DFT results

OsSi (Pm-3m), interstitial N next to a vacancy of Si by r2SCAN (remark: not checked against measurements) → formation energy relative to the most stable N site in the extreme Os-rich limit, where a native defect has zero formation energy 0.00 eV, formation energy relative to the most stable N site in the extreme Si-rich limit, where a native defect has zero formation energy 1.87 eV, ΔE_f relative to the most stable N site (midpoint chemical potentials) 0.27 eV
Rh2Si (Pnma), off-center N on Rh's site, the 4c Rh site whose nearest neighbor is Si at 2.39 Å by r2SCAN (remark: not checked against measurements) → formation energy relative to the most stable N site in the extreme Si-rich limit, where a native defect has zero formation energy 0.54 eV, ΔE_f relative to the most stable N site (midpoint chemical potentials) 0.54 eV
Pt₂Si (I4/mmm, no. 139), N at an interstitial site by PBEsol (remark: not checked against measurements) → formation energy relative to the most stable N site in the extreme Pt-rich limit, where a native defect has zero formation energy 0.19 eV
WAl₅ (P6₃22, no. 182), defect pair of the W vacancy and N at an interstitial site by r2SCAN (remark: not checked against measurements) → formation energy relative to the most stable N site in the extreme Al-rich limit, where a native defect has zero formation energy 0.96 eV, formation energy relative to the most stable N site in the extreme W-rich limit, where a native defect has zero formation energy 3.62 eV, ΔE_f relative to the most stable N site (midpoint chemical potentials) 2.29 eV